Simulation summary

Within RPBE//rev-vdW-DF2, the reaction HCOOH* → HCO* + OH* on Mo(110) precovered with 1.7 PhEt per nm² (1.75 nm² cell, PhEt: ethylbenzene) (remark: the search may have missed a lower arrangement of the layer; any barrier to entering the layer is left out) is found to have an apparent activation energy relative to the gas-phase reactant of -0.10 eV.